Crystal & System & Method & Remark & Result \\
\hline
bare wurtzite ZnO(10-10) & surface Zn atom (bonded to 3 O, and to S of the adsorbate; level with the adsorbate-free surface's top heavy atom) beside intact adsorbed EtSH, coverage 0.75 per nm² & r2SCAN ΔSCF on r2SCAN+rVV10 geometries & its lab check passed, but had no case like this; at best metastable, as a reacted form is lower & Zn 2p3/2 CLS relative to the substrate component 0.34 eV; initial-state term of ΔEB(Zn 2p3/2) relative to the substrate line 0.44 eV; Zn 2p3/2 final-state shift vs. the substrate line -0.10 eV \\
amorphous InGaZnO4 with 6.9 OH per nm² & surface Zn atom (bonded to 4 O; 2.5 Å below the adsorbate-free surface's top heavy atom) beside the adsorbed product of the step O-In(acac)2* + H2O → O-In(OH)(acac)* + Hacac (earlier: In(acac)3 binds at O-H and loses acac as Hacac), coverage 0.86 per nm² & PBEsol ΔSCF on r2SCAN+rVV10 geometries & its lab check passed, but had no case like this; one small patch, and a learned potential made the glass; the surface is metastable, as it has a lower form; the product may have lower forms & Zn 2p3/2 CLS relative to the substrate component 0.04 eV \\
bare zinc-blende ZnS(110) & surface Zn atom (bonded to 3 S, and to Cl of the adsorbate; 0.3 Å below the adsorbate-free surface's top heavy atom) beside intact adsorbed HfCl4, coverage 0.82 per nm² & r2SCAN ΔSCF on r2SCAN+rVV10 geometries & its lab check passed, but had no case like this & Zn 2p3/2 CLS relative to the substrate component -0.12 eV; initial-state term of ΔEB(Zn 2p3/2) relative to the substrate line -0.37 eV; Zn 2p3/2 final-state shift vs. the substrate line 0.25 eV \\